Computed values

## m-HfO2 (011) slab in vacuum (P21/c, 16 cation layers), clean surface
r²SCAN+rVV10 results
remark: not checked against measurements
mean bond length in cation layer 1 (counted from the surface, mean of both faces): 2.062 Å
mean bond length in cation layer 2 (counted from the surface, mean of both faces): 2.120 Å
mean bond length in cation layer 3 (counted from the surface, mean of both faces): 2.123 Å
mean bond length in cation layer 4 (counted from the surface, mean of both faces): 2.127 Å
mean bond length in cation layer 5 (counted from the surface, mean of both faces): 2.125 Å
mean bond length in cation layer 6 (counted from the surface, mean of both faces): 2.125 Å

## amorphous SiO2 with one OH group to six Si (modelled as Si36O75H6), reaction Si-O + H2 → Si-H + H-O of one molecule with one Si-O bond, at one 1.63 Å bond picked for a low transition state, with the attacked Si bonded to 4 O, and the leaving O to 2 Si at an angle of 138° to the bond, before the molecule comes
r²SCAN+rVV10 results
remark: the glass is a bond-switching model
Bader charge of the attacked Si: 3.26 e
Bader charge of the leaving O: -1.63 e

## polar orthorhombic (Pca21) Hf0.5Zr0.5O2 with La on 6.25% of the cation sites and compensating vacancies on 1.56% of the O sites, (111) film at -2% biaxial strain, one quasi-random Hf15Zr15La2O63 cell, lowest unconstrained path found for polarization reversal in 32 formula units
PBEsol results
remark: not checked against measurements
switching barrier: 43.6 meV per formula unit

## dissociative electron ionisation of an isolated RhOF molecule giving neutral RhO, F⁺ and 2 outgoing electrons
ωB97M-V//ωB97X-D3(BJ) results
remark: not checked against measurements
thermochemical threshold energy at 0 K: 21.55 eV

## the gas-phase dissociative ionization e⁻ + HfCl3(NH3) → HfCl2(NH3) + Cl⁺ + 2 e⁻
B2GP-PLYP-D3(BJ)//ωB97X-D3(BJ) results
remark: not checked against measurements
thermochemical threshold energy at 0 K: 18.29 eV

## anatase TiO2 with 4 Sn for Ti in 8 formula units, one quasi-random cell, stress-free, space group P2221, the ideal anatase cell's axes a ≤ b, single domain at 0 K and fixed strain
r²SCAN+rVV10 with PBEsol's Born charges and ε∞ results
remark: this method missed its lab check
permittivity between fields of ±1 MV/cm (along b): 50.5
polarization induced by 1 MV/cm (along b): 4.38 μC/cm²
energy density stored at 1 MV/cm (along b): 1.95 J/cm³

## Ca and Ta co-doped wurtzite AlN (25% and 12.5% of cation sites, respectively), fully relaxed, single Al30Ca12Ta6N48 SQS
r²SCAN+rVV10 results
mean Born effective charge of Al (perpendicular to c): 2.67 e
mean Born effective charge of Al (along c): 2.67 e
mean Born effective charge of Ta (perpendicular to c): 3.94 e
mean Born effective charge of Ta (along c): 4.54 e
mean Born effective charge of Ca (perpendicular to c): 2.16 e
mean Born effective charge of Ca (along c): 2.30 e

## (0001) surface of β-Si3N4 bearing 6.0 NH2 and 6.0 NH per square nanometer, band of the antisymmetric C-H stretch of CH3 bonded to O (mixed with the symmetric C-H stretch of CH3 bonded to C; 2 modes per cell) at the reacting site after the step N-H* + Hf(MeCp)2Me(OMe) → N-Hf(MeCp)2(OMe)* + CH4, in-plane cell area of 1.5 nm²
rev-vdW-DF2 results
remark: not checked against measurements; the product may have lower forms
infrared intensity (per cell, field normal to the surface): 23 km/mol

## a-InGaZnO (In:Ga:Zn = 1:3:2), Ga atom (bonded to 4 O; 2.47 Å from the defect) at an O vacancy holding two H (charge +2; as one H on metal and a hydroxyl; the missing O was bonded to 2 In and 1 Ga; nearest metals Ga at 1.9 Å, In at 2.1 Å, In at 2.2 Å, Ga at 3.2 Å and Ga at 3.2 Å)
HSE06 on r²SCAN geometries results
remark: such values missed their lab check; a learned potential made the glass
quadrupole coupling C_Q of ⁷¹Ga: 18.0 MHz

## neutral H atom interacting with a neutral Br atom in vacuum, pair energy minus the sum of the isolated-atom energies, lowest state found
scalar-relativistic MP2 results
remark: not checked against measurements
interaction energy (0.6 Å apart): 47.47 eV
interaction energy (0.7 Å apart): 26.06 eV
interaction energy (0.8 Å apart): 13.15 eV
interaction energy (0.9 Å apart): 5.408 eV
interaction energy (1 Å apart): 0.838 eV
interaction energy (1.1 Å apart): -1.774 eV

## Rh (space group Fm-3m), cleavage through a sheet of Ge on Rh sites in the (111) plane, 4.0 Ge per nm² or 1 per 4 primitive cells of the plane, neutral cell, cut between atomic planes 2.19 Å apart, with Ge in the crystal before cleaving
r2SCAN results
Bader charge of Ge: 0.53 e
shortest Ge-Rh distance: 2.685 Å
expansion normal to the sheet: 0.03 Å

## HfO2 (polar orthorhombic Pca2₁) doped with Al on 6.25% of the cation sublattice and charge-balanced by vacancies on 1.56% of O sites, single-domain (001) epitaxial film at 0% in-plane biaxial strain, single Hf30Al2O63 SQS, 1 ∥ long axis, 3 ∥ polarization defined relative to the fluorite phase
LDA results
remark: not checked against measurements
piezoelectric constant e33: -1.25 C/m²
piezoelectric constant e31: -1.12 C/m²
piezoelectric constant e32: -1.38 C/m²
piezoelectric constant e15: -0.17 C/m²
piezoelectric constant e24: 0.93 C/m²